Calculated properties

the aqueous cleavage of the Si-O bond of Si(OSiH3)2F-OSiH3 (a cluster model of SiO2) by HF2⁻, 3 further explicit waters, etchant at 1 mol/L, associative path by DLPNO-CCSD(T)/CBS//B3LYP-D4 plus ωB97M-V/SMD solvation (remark: this method missed its lab check; B3LYP-D4 and ωB97M-V disagree, so the saddle may be misplaced) -> Gibbs energy barrier at 25 °C (largest rise from the reactants or any minimum reached first) 61.5 kJ/mol, log10 of the Eyring rate per bond in s⁻¹ (25 °C, 1 mol/L of etchant) 2.0
gaseous bis(1-dimethylamino-2-methyl-2-propoxo)nickel (Ni(dmamp)2), C atom (bonded to O and 3 C; one of 2 alike), isolated molecule by PBEsol ΔSCF on r2SCAN+rVV10 geometries (remark: its lab check passed, but lacked some of these elements) -> core-level C 1s binding energy (from the vacuum level, calibrated to one measured line) 291.15 eV, core-level C 1s binding-energy shift (relative to C bonded to 4 H in gaseous CH4) 0.31 eV
AlN (aluminum nitride), C_N center, in its lowest form at each charge by DD-r2SCAN (remark: not checked against measurements) -> relaxation volume (charge +1, Fermi level at the valence band top) 4.8 Å³, relaxation volume (charge +1, Fermi level at the conduction band bottom) 11.8 Å³, slope of the formation energy with tensile biaxial strain in the (001) plane (charge +1, Fermi level at the valence band top) -34 meV/%, slope of the formation energy with tensile strain under uniaxial stress along [100] (charge +1, Fermi level at the valence band top, minimum over orientations) -34 meV/%, slope of the formation energy with tensile strain under uniaxial stress along [100] (charge +1, Fermi level at the valence band top, maximum over orientations) 31 meV/%
Ir(CH2CHCH2)(CO)2 adsorbed on Ir(211) by rev-vdW-DF2 -> net Bader charge on the adsorbate -0.16 e, work function change on adsorption (one adsorbate per 1.09 nm²) -0.12 eV, highest harmonic wavenumber of the adsorbate 3009 cm-1
sinoite (disilicon dinitride oxide), Cu_Si center, charge -2, spin 1/2, about C1 symmetry, nucleus: Cu with 1 O at 1.85 Å and 3 N at 1.89 to 2.02 Å, part of the defect and with the most spin by DFT-HSE06 (remark: transition-metal guests' couplings missed their lab check; much of the isotropic part may be the PAW potential's error; the orbital term is left out, and may be large) -> principal ⁶³Cu hyperfine value (smallest in size) -158 MHz, principal ⁶³Cu hyperfine value (middle in size) 340 MHz, principal ⁶³Cu hyperfine value (largest in size) -607 MHz, core-polarization part of the isotropic ⁶³Cu hyperfine coupling -227 MHz
an isolated pair of neutral S and Ag atoms, lowest electronic state found, relative to the separate atoms by scalar-relativistic ωB97M-V (remark: not checked against measurements) -> interaction energy (2 Å apart) -1.698 eV, interaction energy (2.2 Å apart) -2.356 eV
gaseous SnH2(tBu), name: (tert-butyl)dihydridotin by ωB97M-V without VV10//ωB97X-D3(BJ) -> dipole moment 1.06 D
gaseous AsI by PBE0-D3(BJ) -> As-I distance (centre to ligand) 2.486 Å, intrinsic atomic orbital charge on the central As 0.04 e, Bader charge on the central As 0.21 e
rutile TiO2 codoped with 1 P_Ti and 1 N_O per 8 f.u., lowest arrangement found, stress-free, space group P1, the ideal rutile cell's axes a ≤ b by r2SCAN+rVV10 (remark: not checked against measurements; undoped rutile TiO2 comes out much too soft; includes local shifts around the defects) -> mean polar displacement of Ti along a 0.008 Å, mean polar displacement of Ti along b 0.022 Å, mean polar displacement of Ti along c 0.018 Å
SiMe3Cl adsorbed on fluorinated monoclinic HfO2(001), with 7.6 bridging F per nm², coverage 0.95 per nm², reacted: split into SiC3H9 (on O) and Cl (on Hf), 1 Si-Cl bond opened by HSE06-D3//r2SCAN+rVV10 (remark: not checked against measurements; one of several forms of this termination; the surface is metastable, as it has a lower form; other products may be lower) -> reactive adsorption energy from the gas (negative if exothermic) -1.52 eV
reaction SiCl2BrI(g) + e⁻ → SiClBrI⁺(g) + Cl(g) + 2e⁻ by r2SCAN-D4//ωB97X-D3(BJ) (remark: not checked against measurements) -> thermochemical threshold energy at 0 K 11.97 eV
aqueous cleavage of the Si-O bond of SiH(OSiH3)2-OSiH3 (a cluster model of hydrogen silsesquioxane) by acid hydrolysis with H3O⁺, 3 further explicit waters, etchant at 1 mol/L, associative path by ωB97M-V/SMD//B3LYP-D4 (remark: this method missed its lab check; probably too high, as the hydronium must stay beside the bond) -> electronic energy of the reactant complex relative to the separated reactants -25.6 kJ/mol, electronic energy of the first transition state relative to the separated reactants (Si-O forms and H transfer) 19.8 kJ/mol, electronic energy of the first intermediate relative to the separated reactants (adduct) 12.8 kJ/mol, electronic energy of the second intermediate relative to the separated reactants (adduct) 12.9 kJ/mol, electronic energy of the second transition state relative to the separated reactants (Si-O breaks and H transfer) 24.2 kJ/mol, electronic energy of the product complex relative to the separated reactants -12.5 kJ/mol
InMe3 adsorbed on amorphous SiO2 with 2.1 OSiMe3 and 2.1 OH per nm², coverage 0.69 per nm², intact by RPBE-D3//r2SCAN+rVV10 (remark: not checked against measurements; distant slab atoms move, so it may depend on the cell's size; one small patch, and a learned potential made the glass; the surface is metastable, as it has a lower form) -> adsorption energy (negative if bound) -0.65 eV
TiN(100) (clean surface), reaction Mo(PhEt)2 → C16H19Mo* + H* (by C-H scission, on the surface's metal atoms; Mo(PhEt)2 = bis(ethylbenzene)molybdenum) at a full inhibitor layer of pyridine (bound by pyridine → C5H4N* + ½ H2; 4.5 per nm²), less one molecule per cell,, 1.78 nm² cell by optB88-vdW//r2SCAN+rVV10 (remark: not checked against measurements; a structure isn't fully relaxed; an unconfirmed saddle) -> transition-state energy (relative to the separated reactants) 1.29 eV, shift of the transition-state energy by the inhibitor (inhibited less uninhibited surface, each at its best site) 1.40 eV
gas-phase dissociative ionization e⁻ + BH(OMe)2 → BH(OMe) + OCH3⁺ (rearranged) + 2 e⁻ by PBE0-D3(BJ)//ωB97X-D3(BJ) (remark: not checked against measurements) -> thermochemical threshold energy at 0 K 12.94 eV
bare α-Al2O3(0001), reaction InMe3 → InMe2* + Me* (dissociative adsorption), 1.37 nm² cell by r2SCAN+rVV10 -> calculated gap of the thin slab with its surface states (before the step) 5.36 eV